DFT results

NiSi in Pnma, interstitial C, most stable site, C next to 3 Si and 3 Ni
functional: r²SCAN
shortest C-Si distance: 1.81 Å
shortest C-Ni distance: 1.91 Å
distance of C from the nearest ideal Ni site: 1.54 Å